First-principles data

HSE06 gives the (110) surface of Ru4FeAl5 (space group P4/mmm) (4.2 Å film) a theoretical Eg of 0.0 eV.
PBEsol gives the (1 0 0) surface of Sr2In3Bi2 (space group C2/m) (film thickness 11.2 Å) a surface formation energy of 0.5 J/m².
HSE06 gives the (100) surface of K2S3 (space group Cmc21) (7.2 Å film) a theoretical Eg of 2.8 eV.
HSE06 predicts that the (0001) surface of Pt (space group P63/mmc) (film thickness 11.5 Å) (remark: doubtful: it includes the strain energy of another functional's geometry) has a surface formation energy of 1.4 J/m². When Pt (Fm-3m) is measured, the mean surface energy is 2.28 J/m² (at the melting point).
r²SCAN predicts that Ta2V3Cu (space group R-3m) has a N(E) within ~0.4 eV of EF of 1.095 states/eV per atom.
rev-vdW-DF2 gives Mg2AsPO7 (space group Cm) a theoretical largest gap near EF of 4.259 eV and a theoretical energy of the lowest unoccupied state relative to the highest occupied state of 4.259 eV.
HISS gives the neutral Ni vacancy in Ti2Ir9Ni (space group P4/mmm) (supercell size: 48 atoms) a N(E) within ~0.4 eV of EF of 0.563 states/eV per atom.
SOGGA gives the (110) surface of WCo2Al (space group P4/mmm) (9.6 Å film) (remark: doubtful: it includes the strain energy of another functional's geometry) a surface formation energy of 3.2 J/m².
HISS predicts that ScMnGe (space group Pnma) (remark: not the ground state) has a N(E) within ~0.4 eV of EF of 0.343 states/eV per atom, a spin polarisation near the Fermi level of -67.36 % and a largest single-site spin moment (m_max) of 4.228 μB.
HSE06 predicts that a neutral Th-on-Mg antisite in Mg2Th (space group Fd-3m) (24-atom cell) has a N(E) within ~0.4 eV of EF of 0.836 states/eV per atom.
DD-RSH-CAM predicts that C substituting for N (next to 2 Sc and 4 Y) in Y3Sc2InN6 (space group P2/m) (1 in 12) has a theoretical largest gap near EF of 0.601 eV and a theoretical energy of the lowest unoccupied state relative to the highest occupied state of 0.000 eV.
r²SCAN gives the (0 1 0) surface of CsMgInAs2 (space group C2/m) (film thickness 6.6 Å) a surface formation energy of 0.5 J/m².